| compound | space group | case | theory | computed lowest direct bandgap [eV] |
|---|---|---|---|---|
| GeIBr2 | C2/m | - | evGW0@r2SCAN | 5.210 |
| W4Se5Te3 | Cm | uniaxial [010] strain of +2.4% | HSE06@PBE | 1.443 |